DFT results

DFT (r2SCAN) gives the Y–H complex (Y_Hf–Hᵢ) in ferroelectric orthorhombic hafnium dioxide (q = -2, point group C1) a mean bond length d_H–Hf from the defect H to its 2 nearest Hf atoms (96-atom host supercell, 1×1×1 k-mesh) of 2.022 Å and a total spin moment m_spin of 0 μB.